Computed values

With vdW-DF2, we obtain for Ta4CN3 (P-6m2) a density of electronic states g(E) within roughly 0.2 eV on either side of the Fermi level of 0.351 states/eV per atom. With DFT (r2SCAN), we obtain for the (100) tetragonal Zn4RuLa2 surface (P4/nmm, no. 129) (7.1 Å thick film) a density of electronic states g(E) within roughly 0.2 eV on either side of the Fermi level of 0.385 states/eV per atom. Calculations on the (100) surface of Gd2BiO2 (I4/mmm) (7.7 Å film) with hybrid DFT (HSE06) (remark: doubtful) yield a density of electronic states g(E) within roughly 0.2 eV on either side of the Fermi level of 0.134 states/eV per atom and a degree of spin polarisation around EF of 5.81 %. With DFT (r2SCAN), we obtain for the (100) tetragonal Al2Pd5Y surface (I4/mmm, no. 139) (10.2 Å thick film) a density of electronic states g(E) within roughly 0.2 eV on either side of the Fermi level of 0.393 states/eV per atom. Calculations on orthorhombic AuPtCa2 (Amm2, no. 38) with rev-vdW-DF2 yield a density of electronic states g(E) within roughly 0.2 eV on either side of the Fermi level of 0.347 states/eV per atom and an average Fermi velocity of 6.826 10⁵ m/s. With hybrid DFT (HSE06), we obtain for the (110) cubic Ga2ScLa surface (Fm-3m, no. 225) (7.5 Å thick film) a density of electronic states g(E) within roughly 0.2 eV on either side of the Fermi level of 0.894 states/eV per atom. With TM, we obtain for tetragonal Nb2Ti (I4/mmm, no. 139) a density of electronic states g(E) within roughly 0.2 eV on either side of the Fermi level of 1.830 states/eV per atom and an average Fermi velocity of 3.087 10⁵ m/s. With rMS-RPBEl, we obtain for the (100) surface of RuCo2Cu (I-4m2) (7.0 Å film) a density of electronic states g(E) within roughly 0.2 eV on either side of the Fermi level of 0.698 states/eV per atom, a degree of spin polarisation around EF of -3.55 % and a max. atomic spin moment ms of 2.051 μB. With DFT (PBEsol), we obtain for orthorhombic Ni2CoMo (Cmcm, no. 63) a density of electronic states g(E) within roughly 0.2 eV on either side of the Fermi level of 0.879 states/eV per atom, an arithmetic mean of the Voigt and Reuss shear moduli of 105.3 GPa, a Young's modulus (Voigt–Reuss–Hill average) of 279.6 GPa, a Hill-averaged Poisson ratio of 0.327, a longitudinal wave speed cL in a polycrystal of 6.405 km/s and an isotropic aggregate VS of 3.248 km/s. With r2SCAN+SOC, we obtain for SrAg2Zn (R-3m) a density of electronic states g(E) within roughly 0.2 eV on either side of the Fermi level of 0.425 states/eV per atom and an average Fermi velocity of 7.879 10⁵ m/s. With r2SCAN+SOC, we obtain for the (101) surface of Nb2Rh (I4/mcm) (4.0 Å film) a density of electronic states g(E) within roughly 0.2 eV on either side of the Fermi level of 1.103 states/eV per atom. With DFT (r2SCAN), we obtain for the (100) tetragonal Cu2DySi2 surface (I4/mmm, no. 139) (3.9 Å thick film) (remark: doubtful: the cell isn't fully relaxed) a density of electronic states g(E) within roughly 0.2 eV on either side of the Fermi level of 1.387 states/eV per atom, a degree of spin polarisation around EF of -72.22 % and a max. atomic spin moment ms of 4.583 μB. With BEEF-vdW, we obtain for the (010) surface of LaCo2Zn5 (Immm) (7.2 Å film) (remark: doubtful) a density of electronic states g(E) within roughly 0.2 eV on either side of the Fermi level of 0.594 states/eV per atom. Calculations on the (110) tetragonal Co5MnTi4 surface (P4/mmm, no. 123) (4.2 Å thick film) with DFT (r2SCAN) (remark: doubtful) yield a density of electronic states g(E) within roughly 0.2 eV on either side of the Fermi level of 0.819 states/eV per atom, a degree of spin polarisation around EF of -29.78 % and a max. atomic spin moment ms of 3.818 μB. With DFT (r2SCAN), we obtain for the (100) monoclinic Zn3Ni2Hf2 surface (C2/m, no. 12) (8.2 Å thick film) a density of electronic states g(E) within roughly 0.2 eV on either side of the Fermi level of 0.698 states/eV per atom. With hybrid DFT (HSE06), we obtain for the (110) surface of Au2Al (Fm-3m) (17.0 Å film) a density of electronic states g(E) within roughly 0.2 eV on either side of the Fermi level of 0.292 states/eV per atom. With r2SCAN+SOC, we obtain for the (001) surface of TiPd2 (I4/mmm) (12.9 Å film) a density of electronic states g(E) within roughly 0.2 eV on either side of the Fermi level of 0.841 states/eV per atom. With HSE12s, we obtain for a (100) film of TiAu (about 14 Å thick, with Cu for the outermost Au) a density of electronic states g(E) within roughly 0.2 eV on either side of the Fermi level of 0.456 states/eV per atom, a degree of spin polarisation around EF of 0.38 % and a max. atomic spin moment ms of 1.537 μB. With hybrid DFT (HSE06), we obtain for a (001) film of BaCuSe2 (about 9 Å thick (on the ordered crystal's own axes), with S for the outermost Se) a density of electronic states g(E) within roughly 0.2 eV on either side of the Fermi level of 0.184 states/eV per atom. With DFT (r2SCAN), we obtain for the (110) cubic GaCo2V surface (Fm-3m, no. 225) (4.0 Å thick film) (remark: doubtful) a density of electronic states g(E) within roughly 0.2 eV on either side of the Fermi level of 0.734 states/eV per atom, a degree of spin polarisation around EF of -22.47 % and a max. atomic spin moment ms of 1.359 μB. With DFT (PBEsol), we obtain for the (11-20) hexagonal BiHf4AsP2 surface (P-6m2, no. 187) (9.3 Å thick film) a density of electronic states g(E) within roughly 0.2 eV on either side of the Fermi level of 0.473 states/eV per atom. Calculations on the (110) tetragonal Pt2ZrSr surface (P4/mmm, no. 123) (4.8 Å thick film) with hybrid DFT (HSE06) yield a density of electronic states g(E) within roughly 0.2 eV on either side of the Fermi level of 0.458 states/eV per atom. Calculations on the (010) orthorhombic Al3Cu2CoZrSc2 surface (Amm2, no. 38) (11.3 Å thick film) with DFT (PBEsol) yield a density of electronic states g(E) within roughly 0.2 eV on either side of the Fermi level of 0.860 states/eV per atom. Calculations on a (11-20)-oriented slab of SnAuNiSb (roughly 10 angstroms thick, using the ordered phase's crystallographic axes) with hybrid DFT (HSE06) yield a density of electronic states g(E) within roughly 0.2 eV on either side of the Fermi level of 0.377 states/eV per atom. With DFT (PBEsol), we obtain for the (110) orthorhombic AuURbSe3 surface (Cmcm, no. 63) (11.9 Å thick film) a density of electronic states g(E) within roughly 0.2 eV on either side of the Fermi level of 1.007 states/eV per atom, a degree of spin polarisation around EF of 100 % and a max. atomic spin moment ms of 1.957 μB. With hybrid DFT (HSE06), we obtain for the (001) tetragonal IrTa surface (I41/amd, no. 141) (10.4 Å thick film) a density of electronic states g(E) within roughly 0.2 eV on either side of the Fermi level of 0.528 states/eV per atom. Calculations on Sc2CuSe (Cmcm) with DFT (r2SCAN) yield a density of electronic states g(E) within roughly 0.2 eV on either side of the Fermi level of 0.575 states/eV per atom. With DFT (PBEsol), we obtain for the (11-20) rhombohedral Eu2PI surface (R-3m, no. 166) (6.4 Å thick film) a density of electronic states g(E) within roughly 0.2 eV on either side of the Fermi level of 1.813 states/eV per atom, a degree of spin polarisation around EF of 99.99 % and a max. atomic spin moment ms of 6.848 μB. With DFT (PBEsol), we obtain for the (100) surface of NpAs2 (P4/nmm) (3.9 Å film) a density of electronic states g(E) within roughly 0.2 eV on either side of the Fermi level of 2.282 states/eV per atom, a degree of spin polarisation around EF of 91.54 % and a max. atomic spin moment ms of 2.902 μB. With mBEEF, we obtain for the (110) tetragonal Cu2Ag surface (I4/mmm, no. 139) (7.7 Å thick film) a density of electronic states g(E) within roughly 0.2 eV on either side of the Fermi level of 0.326 states/eV per atom. Calculations on orthorhombic NiRu2 (Cmcm, no. 63) with DFT (r2SCAN) yield a density of electronic states g(E) within roughly 0.2 eV on either side of the Fermi level of 1.089 states/eV per atom. With r2SCAN+D3(BJ), we obtain for ε1-Cu3Ge (Pmmn) a density of electronic states g(E) within roughly 0.2 eV on either side of the Fermi level of 0.266 states/eV per atom.